{"formula": "silicon-rich amorphous SiN:H containing 13 at.% hydrogen (modeled as Si52N56H16)", "case": "reaction Si-H + H2O → Si-OH + H2 of one molecule with one Si-H bond, at one 1.48 Å bond picked as typical, with the attacked Si bonded to 1 H, 2 N and 1 Si, and the leaving H to 1 Si, at the transition state", "xc": "r2SCAN+rVV10", "remark": "the glass is a bond-switching model", "Bader charge on the attacked Si atom [e]": 2.36, "QTAIM charge of the leaving H atom [e]": -0.50, "net atomic charge of the molecule's O from Bader analysis [e]": -1.40, "atoms-in-molecules (AIM) net charge of the transferred hydrogen [e]": 0.43}
{"formula": "vitreous Si4O5N2", "case": "reaction Si-N + HF → Si-F + H-N of one molecule with one Si-N bond, transition state for one 1.62 Å Si–N bond chosen for a low TS energy, attacked Si bonded to 4 N, leaving N bonded to 2 Si with a bond angle of 142°", "xc": "r2SCAN+rVV10", "remark": "a learned potential made the glass; the attacked bond doesn't fully break", "Bader charge on the attacked Si atom [e]": 3.10, "QTAIM charge of the leaving N atom [e]": -2.15, "net atomic charge of the molecule's F from Bader analysis [e]": -0.79, "atoms-in-molecules (AIM) net charge of the transferred hydrogen [e]": 0.60}
{"formula": "low-k organosilicate glass (SiCOH) with a 2:3 CH3:Si ratio (Si27C18O45H54 supercell)", "case": "reaction Si-CH3 + HCl → Si-Cl + CH4 of one molecule with one Si-CH3 bond, prior to the molecule's approach to one 1.85 Å bond taken as typical, where the attacked silicon bonds to 3 O and 1 C and the departing carbon to 3 H and 1 Si, making angles of 108°, 112° and 113° with the bond", "xc": "r2SCAN+rVV10", "remark": "the glass is a bond-switching model", "Bader charge on the attacked Si atom [e]": 3.15, "QTAIM charge of the leaving C atom [e]": -0.79}
{"formula": "a-SiCN:H (39 at.% H, Si36N22C28H54)", "case": "reaction Si-N + HCl → Si-Cl + H-N of one molecule with one Si-N bond, at one 1.77 Å bond picked as typical, with the attacked Si bonded to 1 N and 3 C, and the leaving N to 3 Si at angles of 113° and 119° to the bond, with the molecule beside it, before it reacts", "xc": "r2SCAN+rVV10", "remark": "the glass is a bond-switching model", "Bader charge on the attacked Si atom [e]": 2.87, "QTAIM charge of the leaving N atom [e]": -2.33, "net atomic charge of the molecule's Cl from Bader analysis [e]": -0.33, "atoms-in-molecules (AIM) net charge of the transferred hydrogen [e]": 0.32}
{"formula": "a-SiCN:H (21 at.% H, Si46N32C26H28)", "case": "reaction Si-C + H2O → Si-OH + H-C of one molecule with one Si-C bond, product state for one representative 1.9 Å Si–C bond, attacked Si initially coordinated by 2 N and 2 C, leaving C by 2 H and 2 Si at 107°, 110° and 112° to that bond", "xc": "r2SCAN+rVV10", "remark": "the glass is a bond-switching model", "Bader charge on the attacked Si atom [e]": 3.06, "QTAIM charge of the leaving C atom [e]": -0.72, "net atomic charge of the molecule's O from Bader analysis [e]": -1.50, "atoms-in-molecules (AIM) net charge of the transferred hydrogen [e]": 0.01}
{"formula": "amorphous SiO2", "case": "reaction Si-O + HCl → Si-Cl + H-O of one molecule with one Si-O bond, at one 1.62 Å bond picked for a low transition state, with the attacked Si bonded to 4 O, and the leaving O to 2 Si at an angle of 128° to the bond, at the transition state", "xc": "r2SCAN+rVV10", "remark": "a learned potential made the glass; the highest of 2 saddles; a higher saddle may lie on the way", "Bader charge on the attacked Si atom [e]": 3.17, "QTAIM charge of the leaving O atom [e]": -1.49, "net atomic charge of the molecule's Cl from Bader analysis [e]": -0.73, "atoms-in-molecules (AIM) net charge of the transferred hydrogen [e]": 0.68}
{"formula": "H-free a-SiO_xC_y with 9 at.% C (cell composition Si42C10O64)", "case": "reaction Si-O + HF → Si-F + H-O of one molecule with one Si-O bond, at the saddle point, single site chosen for low TS energy (bond length 1.7 Å, attacked Si bound to 3 O and 1 C, leaving O bound to 2 Si at 125° to the reacting bond)", "xc": "r2SCAN+rVV10", "remark": "the glass is a bond-switching model", "Bader charge on the attacked Si atom [e]": 3.10, "QTAIM charge of the leaving O atom [e]": -1.56, "net atomic charge of the molecule's F from Bader analysis [e]": -0.80, "atoms-in-molecules (AIM) net charge of the transferred hydrogen [e]": 0.71}
{"formula": "SiN:H (amorphous, H content 20 at.%, model Si44N62H26)", "case": "reaction Si-H + HBr → Si-Br + H2 of one molecule with one Si-H bond, at one 1.48 Å bond picked as typical, with the attacked Si bonded to 1 H and 3 N, and the leaving H to 1 Si, with the molecule beside it, before it reacts", "xc": "r2SCAN+rVV10", "remark": "the glass is a bond-switching model", "Bader charge on the attacked Si atom [e]": 2.99, "QTAIM charge of the leaving H atom [e]": -0.68, "net atomic charge of the molecule's Br from Bader analysis [e]": -0.13, "atoms-in-molecules (AIM) net charge of the transferred hydrogen [e]": 0.12}
{"formula": "fluorinated silicate glass (SiOF) containing 7 at.% F (Si36F8O68 cell)", "case": "reaction Si-F + H2O → Si-OH + HF of one molecule with one Si-F bond, at one 1.58 Å bond picked for a low product, with the attacked Si bonded to 1 F and 3 O, and the leaving F to 1 Si, in the product", "xc": "r2SCAN+rVV10", "remark": "the glass is a bond-switching model", "Bader charge on the attacked Si atom [e]": 3.26, "net atomic charge of the molecule's O from Bader analysis [e]": -1.46}
{"formula": "amorphous SiBCN containing 8 atomic percent hydrogen (modeled as Si28B24N54C8H10)", "case": "reaction Si-C + H2 → Si-H + H-C of one molecule with one Si-C bond, at one 1.82 Å bond picked for a low transition state, with the attacked Si bonded to 3 N and 1 C, and the leaving C to 1 B and 2 Si at angles of 106° and 133° to the bond, at the transition state", "xc": "r2SCAN+rVV10", "remark": "the glass is a bond-switching model; other bonds change too; the attacked bond doesn't fully break", "Bader charge on the attacked Si atom [e]": 3.04, "QTAIM charge of the leaving C atom [e]": -2.39, "Bader charge of the molecule-derived attacking H [e]": -0.49, "atoms-in-molecules (AIM) net charge of the transferred hydrogen [e]": 0.20}
{"formula": "amorphous SiOCN with 11% H (modelled as Si40O40N18C10H14)", "case": "reaction Si-O + H2O → Si-OH + H-O of one molecule with one Si-O bond, at one 1.65 Å bond picked for a low transition state, with the attacked Si bonded to 2 O and 2 N, and the leaving O to 2 Si at an angle of 134° to the bond, at the transition state", "xc": "r2SCAN+rVV10", "remark": "the glass is a bond-switching model", "Bader charge on the attacked Si atom [e]": 3.18, "QTAIM charge of the leaving O atom [e]": -1.53, "net atomic charge of the molecule's O from Bader analysis [e]": -1.41, "atoms-in-molecules (AIM) net charge of the transferred hydrogen [e]": 0.64}
{"formula": "carbon-doped oxide (SiCOH) with one CH3 for every three Si (amorphous Si30C10O55H30 model)", "case": "reaction Si-CH3 + H2 → Si-H + CH4 of one molecule with one Si-CH3 bond, at one 1.83 Å bond picked for a low transition state, with the attacked Si bonded to 3 O and 1 C, and the leaving C to 3 H and 1 Si at angles of 107°, 112° and 113° to the bond, before the molecule comes", "xc": "r2SCAN+rVV10", "remark": "the glass is a bond-switching model", "Bader charge on the attacked Si atom [e]": 3.16, "QTAIM charge of the leaving C atom [e]": -0.75}
{"formula": "amorphous SiC:H with a hydrogen content of 42 at.% (simulation cell Si40C44H60)", "case": "reaction Si-Si + NH3 → Si-NH2 + H-Si of one molecule with one Si-Si bond, at one 2.33 Å bond picked as typical, with the attacked Si bonded to 1 H, 1 C and 2 Si, and the leaving Si to 3 C and 1 Si at angles of 99°, 103° and 114° to the bond, with the molecule beside it, before it reacts", "xc": "r2SCAN+rVV10", "remark": "the glass is a bond-switching model; other bonds change too", "Bader charge on the attacked Si atom [e]": 0.92, "QTAIM charge of the leaving Si atom [e]": 1.88, "net atomic charge of the molecule's N from Bader analysis [e]": -1.20, "atoms-in-molecules (AIM) net charge of the transferred hydrogen [e]": 0.39}
{"formula": "silicon (amorphous, hydrogenated, 10 at.% H, cell formula H12Si108)", "case": "reaction Si-Si + NH3 → Si-NH2 + H-Si of one molecule with one Si-Si bond, at one 2.48 Å bond picked for a low transition state, with the attacked Si bonded to 1 H and 3 Si, and the leaving Si to 4 Si at angles of 101°, 118° and 126° to the bond, in the product", "xc": "r2SCAN+rVV10", "remark": "a learned potential made the glass", "Bader charge on the attacked Si atom [e]": 1.66, "QTAIM charge of the leaving Si atom [e]": 0.55, "net atomic charge of the molecule's N from Bader analysis [e]": -1.64, "atoms-in-molecules (AIM) net charge of the transferred hydrogen [e]": -0.64}
{"formula": "methyl-terminated OSG (SiCOH) with Me/Si = 1.0 (Si22C22O33H66 cell)", "case": "reaction Si-O + HF → Si-F + H-O of one molecule with one Si-O bond, at one 1.63 Å bond picked for a low product, with the attacked Si bonded to 3 O and 1 C, and the leaving O to 2 Si at an angle of 135° to the bond, with the molecule beside it, before it reacts", "xc": "r2SCAN+rVV10", "remark": "the glass is a bond-switching model", "Bader charge on the attacked Si atom [e]": 3.14, "QTAIM charge of the leaving O atom [e]": -1.62, "net atomic charge of the molecule's F from Bader analysis [e]": -0.81, "atoms-in-molecules (AIM) net charge of the transferred hydrogen [e]": 0.74}
{"formula": "phosphosilicate glass with one P to eight Si (modelled as Si32P4O74)", "case": "reaction Si-O + H2 → Si-H + H-O of one molecule with one Si-O bond, at one 1.63 Å bond picked for a low transition state, with the attacked Si bonded to 4 O, and the leaving O to 2 Si at an angle of 127° to the bond, with the molecule beside it, before it reacts", "xc": "r2SCAN+rVV10", "remark": "the glass is a bond-switching model", "Bader charge on the attacked Si atom [e]": 3.27, "QTAIM charge of the leaving O atom [e]": -1.63, "Bader charge of the molecule-derived attacking H [e]": -0.01, "atoms-in-molecules (AIM) net charge of the transferred hydrogen [e]": 0.02}
{"formula": "non-crystalline SiOₓ of composition x = 1.5 (Si44O66 cell)", "case": "reaction Si-Si + NH3 → Si-NH2 + H-Si of one molecule with one Si-Si bond, at one 2.34 Å bond picked as typical, with the attacked Si bonded to 2 O and 2 Si, and the leaving Si to 4 Si at angles of 96°, 97° and 104° to the bond, with the molecule beside it, before it reacts", "xc": "r2SCAN+rVV10", "remark": "the glass is a bond-switching model; other bonds change too", "Bader charge on the attacked Si atom [e]": 1.46, "QTAIM charge of the leaving Si atom [e]": 0.21, "net atomic charge of the molecule's N from Bader analysis [e]": -1.33, "atoms-in-molecules (AIM) net charge of the transferred hydrogen [e]": 0.46}
{"formula": "Si32C16O48H32 supercell representing OSG (SiCOH) with one CH2 bridge per three oxygen bridges", "case": "reaction Si-C + NH3 → Si-NH2 + H-C of one molecule with one Si-C bond, at the transition state for a single 1.88 Å bond selected for its low TS energy, attacked Si coordinated by 1 O and 3 C, leaving C by 2 H and 2 Si at 103°, 112° and 120° to that bond", "xc": "r2SCAN+rVV10", "remark": "the glass is a bond-switching model", "Bader charge on the attacked Si atom [e]": 2.96, "QTAIM charge of the leaving C atom [e]": -1.21, "net atomic charge of the molecule's N from Bader analysis [e]": -1.51, "atoms-in-molecules (AIM) net charge of the transferred hydrogen [e]": 0.53}
{"formula": "amorphous Al2SiO5", "case": "reaction Si-O + HF → Si-F + H-O of one molecule with one Si-O bond, at one 1.58 Å bond picked for a low transition state, with the attacked Si bonded to 4 O, and the leaving O to 1 Si and 1 Al at an angle of 142° to the bond, in the product", "xc": "r2SCAN+rVV10", "remark": "a learned potential made the glass; other bonds change too; the attacked bond doesn't fully break", "Bader charge on the attacked Si atom [e]": 3.25, "QTAIM charge of the leaving O atom [e]": -1.55, "net atomic charge of the molecule's F from Bader analysis [e]": -0.89, "atoms-in-molecules (AIM) net charge of the transferred hydrogen [e]": 0.69}
{"formula": "vitreous Si2N2O", "case": "reaction Si-O + NH3 → Si-NH2 + H-O of one molecule with one Si-O bond, before reaction, with the molecule sitting by one 1.61 Å bond taken as typical, where the attacked silicon bonds to 3 O and 1 N and the departing oxygen bridges 2 Si at 122°", "xc": "r2SCAN+rVV10", "remark": "a learned potential made the glass; other bonds change too", "Bader charge on the attacked Si atom [e]": 3.22, "QTAIM charge of the leaving O atom [e]": -1.65, "net atomic charge of the molecule's N from Bader analysis [e]": -1.40, "atoms-in-molecules (AIM) net charge of the transferred hydrogen [e]": 0.45}